DFT results

1. Ti3Pb, thin (0001)-oriented layer, approximately 10 Å thick: r2SCAN (remark: doubtful: a missing or small moment may come from starting with too little spin, or none) DOS near EF (about ±0.2 eV) 1.428 states/eV per atom
2. InGa2PSb2 [P3m1], (11-20) surface, 6.5 Å film: PBE avg. NN distance rNN 2.567 Å, film thickness t from the outermost nuclear positions 5.314 Å, min. internuclear distance 2.354 Å
3. ordered Sn0.5Ge0.25Si0.25O2 [Cmm2]: PBEsol lattice parameter a 6.407 Å, length of lattice vector b 6.422 Å, c-axis lattice parameter 6.027 Å, D_calc 6.241 g/cc, avg. NN distance rNN 1.874 Å, min. internuclear distance 1.803 Å
4. W2S3O3 [Fmmm]: PET-MAD-S 1.6 (machine-learned potential) mean atomic volume 19 Å³/atom
5. ordered Hg0.5Zn0.5S0.5Se0.5 [P3m1], Cu-for-Zn substitution (CuZn), 1/9 substitution: HSE03 theoretical widest DOS gap near the Fermi level EF 0.618 eV, net μ_spin per cell 1 Bohr magnetons, highest spin moment of any atom 0.261 Bohr magnetons
6. BiSbSTe2 [R3m], 2D slab, thickness of 2 layers: HSE03 theoretical electronic band gap 0.7 eV
7. MoPI [P63mc]: PBE+D3(BJ) mean atomic volume 20 Å³/atom
8. β-Ga2O3 [C2/m]: HSE06@PBE theoretical lowest direct bandgap 4.058 eV; vs expt.: smallest direct gap 4.9 eV (β, ARPES)
9. ordered Ta0.5Nb0.5C [P-3m1], (10-10)-oriented surface, 16.2 Å slab: PBE (remark: doubtful: it includes the strain energy of another functional's geometry) E_surf 2.0 J/m²
10. Co3Au [Pm-3m]: PBEsol bulk modulus B0 209 GPa
11. WMn2B4 [Immm], (010) surface, 7.7 Å film: PBE DOS near EF (about ±0.2 eV) 0.477 states/eV per atom, spin polarization near the Fermi level 5.81 %, highest spin moment of any atom 2.543 Bohr magnetons
12. ordered CdS0.4Se0.2Te0.4 [Cm], neutral Te vacancy (VTe) (site 1 of 2), relative to the pure elements, supercell of 30 atoms: LAK (remark: doubtful: it includes the strain energy of another functional's geometry) energy of formation 1.6 eV